Simulation summary

formula  space group  case  functional  remark  result
SiBr3 adsorbed on Sc/Si-terminated ScSi(010) (axes c < a < b)  -  -  RPBE//rev-vdW-DF2  the same calculation in rev-vdW-DF2 missed its lab check  formation energy (against HBr(g), SiH4(g) and H2(g)) -3.77 eV
gallium nitride  -  nearest-neighbor As$_\text{N}$–V$_\text{N}$ pair, net spin 1 μB at charge 0 and 0 μB at charge -1  DD-r2SCAN  -  mass-weighted displacement ΔQ between the charge states (0/-1) 2.67 amu^½ Å; largest displacement of an atom between the charge states (0/-1) 0.17 Å
bond-breaking step HCOOH* → COOH* + hydrogen adatom on molybdenum (321) with a preadsorbed CH$_2$CHCH$_2$ density of 2.7 nm⁻²  -  1.11 nm² cell  harmonic transition-state theory on r2SCAN+rVV10//rev-vdW-DF2  the same calculation in rev-vdW-DF2 missed its lab check on clean surfaces' barriers; the barrier may be too high, as the path starts above the reactants' lowest state  log10 of the forward rate constant in s⁻¹ (200 °C) 7.2; log10 of the forward rate constant in s⁻¹ (300 °C) 8.2; log10 of the forward rate constant in s⁻¹ (400 °C) 9.0; log10 of the backward rate constant in s⁻¹ (300 °C, per site at unit coverages) 2.4
O vacancy close to the Si(001)/Si$_4$O$_5$N$_2$ interface  -  0.8 Å into the amorphous Si4O5N2 from interface 1, total charge 0, reaction: among the atoms of Si-Si + HF, a step that breaks F-H and forms Si-F and Si-H  HSE06  one path at one site in one model; an end point may not be fully relaxed; may include a change elsewhere in the stack; not checked against measurements  energy of the initial state relative to the neutral site alone and HF in the gas 0.48 eV
polar orthorhombic (Pca21) Hf0.5Zr0.5O2 with Li on 6.25% of the cation sites and compensating vacancies on 4.69% of the O sites  -  stress-free, one quasi-random Hf15Zr15Li2O61 cell, single domain, axis 1 the long one and 3 along the polarization as counted from fluorite  GGA-PBEsol  not checked against measurements; the polar phase is strongly distorted; functionals disagree widely  piezoelectric constant e33 -0.02 C/m²
aluminum nitride  -  nearest-neighbor Ca$_\text{Al}$–Y$_\text{Al}$ pair, charge +1, spin 1, about Cs symmetry, nucleus: N with 4 Al at 1.86 to 1.90 Å, 2.79 Å from the atom with the most spin, mean of 2 alike  PBEsol on HSE06 geometries  the sign means little, as η is near 1  quadrupole coupling eQVzz/h of ¹⁴N 0.12 MHz
amorphous In-Ga mixed oxide with a molar In-to-Ga ratio of 1:5  -  Ga atom (bonded to 4 O; 3.31 Å from the defect) at interstitial H (charge +1; as a hydroxyl; nearest metals Ga at 2.4 Å, Ga at 2.5 Å, In at 2.5 Å, Ga at 2.7 Å and Ga at 3.3 Å)  HSE06 on r2SCAN geometries  such values missed their lab check; a learned potential made the glass  quadrupole coupling C_Q of ⁷¹Ga 17.0 MHz
clean GaAs(110) surface  -  Mg atom (bonded to 7 C, and to As of the surface) of intact adsorbed MgCp2, coverage 0.74 per nm²  r2SCAN on r2SCAN+rVV10 geometries  partly dissociated, with a bond stretched by over 18%  Bader charge of Mg (ground state) 1.62 e; Bader charge of Mg (with the core hole, counting its charge) 1.83 e; adsorbate's gain of Bader electrons with the core hole (which overstates the charge transfer) 0.42
tetragonal ordered In$_{0.5}$Al$_{0.5}$P  P-4m2  Zr$_\text{Al}$  DD-RSH-CAM  -  distance from the Zr atom to its nearest neighbour, P (charge 0) 2.54 Å; displacement of the Zr atom from the lattice site (charge 0) 0.01 Å; distance from the Zr atom to its nearest neighbour, P (charge -1) 2.54 Å; displacement of the Zr atom from the lattice site (charge -1) 0.02 Å
Sc transport along the (10-11)/[1-210] symmetric tilt grain boundary in hexagonal close-packed Ru  -  -  RPBE  the same calculation in r2SCAN missed its lab check  migration barrier of the pair of substitutional Sc and a vacancy on Ru sites (along [1-210]) 1.92 eV; migration barrier of the pair of substitutional Sc and a vacancy on Ru sites (along [10-1-2]) 2.71 eV
In-Ga-Zn oxide (amorphous, 5:1:6 metal atomic ratio)  -  O atom (bonded to 3 In and 1 Zn; 3.67 Å from the defect) at an O vacancy (charge +2; the missing O was bonded to 3 In and 1 Ga; nearest metals In at 2.4 Å, In at 2.5 Å, Ga at 2.6 Å, In at 2.8 Å and Zn at 3.4 Å)  r²SCAN  not checked against measurements; a learned potential made the glass; without the cell's charged background, about 0.2 eV higher per unit of positive charge; with the core hole its sign may differ  initial-state O 1s binding-energy shift (relative to its element's mean in the defect-free film) 0.46 eV; initial-state O 1s binding-energy shift (relative to the same atom without the defect) 0.15 eV
low-cristobalite SiO$_2$(101) (single-silanol coverage: 4.9 nm⁻²)  -  band of the Si-O stretch of OH bonded to Hf and Si (one mode per cell) at the reacting site before the step O-HfI3* + H2S → O-HfI2(SH)* + HI (earlier: HfI4 binds at O-H and loses I as HI), 1.6 nm² cell  r2SCAN+rVV10  such values missed their lab check in r2SCAN+rVV10; less sure, as it couples to atoms that were held  harmonic wavenumber 817 cm-1; harmonic wavenumber with D in place of H 803 cm-1
gaseous NiCl2  -  name: nickel dichloride  G0W0@ωB97X-D3(BJ)//ωB97X-D3(BJ)  not checked against measurements  binding energy of occupied level 1 (counted from the highest, with levels of like energy grouped) 11.8 eV; binding energy of occupied level 2 (counted from the highest, with levels of like energy grouped) 12.1 eV; binding energy of occupied level 3 (counted from the highest, with levels of like energy grouped) 12.1 eV; binding energy of occupied level 4 (counted from the highest, with levels of like energy grouped) 12.1 eV; binding energy of occupied level 5 (counted from the highest, with levels of like energy grouped) 12.5 eV; binding energy of occupied level 6 (counted from the highest, with levels of like energy grouped) 12.8 eV
lone aluminum adatom at a B step on Al(111) whose edge has tantalum in every second site  -  -  r2SCAN+rVV10  the added element's arrangement is assumed  energy at the step's foot relative to the terrace -1.266 eV
Nb_Al at the Σ3 (111)[1-10] STGB in CsCl-type RhAl  -  one solute atom per 0.61 nm²  RPBE  not checked against measurements; the fracture surfaces are metastable  Rice-Wang change in the work of separation per solute atom (negative if embrittling) (solute at its most stable site on either fracture surface) -0.93 eV
β-phase Si$_3$N$_4$ (10-10) surface with areal densities of 4.5 NH$_2$/nm² and 4.5 NH/nm²  -  band of the antisymmetric N-H stretch of weakly hydrogen-bonded NH2 bonded to Si (one mode per cell) at the reacting site after the step N-H* + HfCl4 → N-HfCl3* + HCl, 1.3 nm² cell  GGA-PBEsol  such values missed their lab check in r2SCAN+rVV10; the product may have lower forms  harmonic wavenumber 3397 cm-1
restructured hexagonal La$_2$O$_3$(0001) surface, hydroxylated with OH groups, onto which 3.3 HCl per nm² have been adsorbed  -  reaction HCl(g) → HCl(surface, split or whole), 1.20 nm² cell  rev-vdW-DF2//r2SCAN+rVV10  not checked against measurements; a rebuilt layer, which a real surface needn't reach  mean reaction energy (from 1.7 per nm² up to this coverage) -2.01 eV
acidic Sn–O hydrolysis (cluster: Sn(OH)$_3$-OSn(OH)$_3$, model for: SnO$_2$, etchant: aq. H$_3$O⁺)  -  2 further explicit waters, etchant at 1 mol/L, hydrolysis  r2SCAN-D4/SMD//B3LYP-D4  this method missed its lab check; rough, as its top isn't a saddle; the metal has fewer neighbors than in many solids, so may react far more easily than its film; the metal may hold too few waters; ωB97M-V's barriers on metals are below measured ones; forms with a further bridge, which can be much lower, were left out  Gibbs energy barrier at 25 °C (largest rise from the reactants or any minimum reached first) 45.7 kJ/mol; log10 of the Eyring rate per bond in s⁻¹ (25 °C, 1 mol/L of etchant) 4.8
Pt(C$_2$H$_4$)F$_5$(a) → PtF$_5$(a) + C$_2$H$_4$(a) on the platinum (111) surface  -  -  optB88-vdW//rev-vdW-DF2  this method puts whole depositions too far uphill  reaction energy (each species adsorbed separately) -0.36 eV
the reaction CH3C(C)CH3* → CH3C(C)CH2* + H* on Al-terminated D023-ZrAl3(110)  -  -  harmonic transition-state theory on RPBE//rev-vdW-DF2  -  log10 of the forward rate constant in s⁻¹ (200 °C) -0.7; log10 of the forward rate constant in s⁻¹ (300 °C) 1.6; log10 of the forward rate constant in s⁻¹ (400 °C) 3.3; log10 of the backward rate constant in s⁻¹ (300 °C, per site at unit coverages) 4.0
silicon  -  nearest-neighbor Ge$_\text{Si}$–F$_\text{i}$ pair, net spin 1 μB at charge 0 and 0 μB at charge -1, in a metastable form at charge -1  r²SCAN  one charge is never the lowest (negative U); it has rearranged away from the named sites; the pair isn't bound at some charges; one charge would lose its carrier to a band; such energies were too low in their lab check  vertical emission energy if radiative (hole capture at charge -1) 0.77 eV
O_N near the Si$_3$N$_4$/Al$_{0.25}$Ga$_{0.75}$N polar-face interfaces  -  4.1 Å into the Al0.25Ga0.75N from interface 1, the metal face, (0001), of Al0.25Ga0.75N against Si3N4  HSE06  one site in one model; one charge is only metastable; this method missed its lab check  transition level above valence band of Al0.25Ga0.75N (+1/0) 3.87 eV; transition level above valence band of Al0.25Ga0.75N (+1/-1) 3.83 eV; transition level above valence band of Al0.25Ga0.75N (0/-1) 3.78 eV
cubic PtAl  P2$_1$3  freestanding (100) thin film (t = 0.73 nm), 6 atomic layers, both faces Al/Pt-terminated and cut 0.92 Å above the next Al/Pt layer, with 4.2 H atoms/nm² adsorbed in an ordered layer on the top face, 300 K, current along the less conductive in-plane <100> axis  r²SCAN  not checked against measurements  ballistic conductance per width 2.99 G₀/nm; ballistic conductance per cross-sectional area 0.316 ×10¹⁵ S/m²; ratio to the bulk's ballistic conductance per area 1.56; ratio to the bulk's conductivity (at the same constant relaxation time) 1.38; ratio to the clean film's ballistic conductance (along the same crystal direction) 0.680
clean Cu$_2$O(111) surface  -  Ga atom (in C4H10Ga; bonded to 2 C, and to 2 O of the surface) of reacted GaEt3 (split into C4H10Ga (on O) and C2H5CuO (with CuO from the slab, with no bond to the surface)), coverage 0.81 per nm²  r2SCAN ΔSCF on r2SCAN+rVV10 geometries  not checked against measurements; another termination may be more stable; the surface is metastable, as it has a lower form; includes a rearrangement of the slab; other products may be lower  core-level Ga 2p3/2 binding-energy shift (relative to Ga bonded to 3 C in gaseous GaEt3) -0.86 eV; initial-state part of the Ga 2p3/2 shift (relative to Ga bonded to 3 C in gaseous GaEt3) 0.49 eV; final-state (screening) part of the Ga 2p3/2 shift (relative to Ga bonded to 3 C in gaseous GaEt3) -1.35 eV